r²SCAN predicts that Ga3 Sc2 Zn1 in Fmmm has a C44 of 76.0 GPa, a C55 of 73.1 GPa and a C66 of 76.6 GPa.
r²SCAN+rVV10 gives Sb3 Sc2 Y3 in P63/mcm a ħω_p of 2.35 eV, a Fermi-surface rms average of vF of 3.05 ×10⁵ m/s, a ρλ of 29.7 ×10⁻¹⁶ Ω m², a smallest principal plasma frequency of 2.03 eV, a Drude plasma energy (maximum over directions) of 2.90 eV and a ρλ product along the best axis of 20.5 ×10⁻¹⁶ Ω m².
r²SCAN gives LaNi2Al9 in I41/amd a volume-normalised absorption cross-section of a small spherical particle in water over 400–700 nm of 12 μm²/μm³ and a volume-normalised absorption cross-section of a small spherical particle in water over 700–1350 nm of 3.2 μm²/μm³.
r²SCAN+U gives Mo6 O24 Zn7 in P-1 a mean Bader effective charge QB of Zn of 1.44 e, a mean Bader effective charge QB of Mo of 2.70 e and a mean Bader effective charge QB of O of -1.09 e.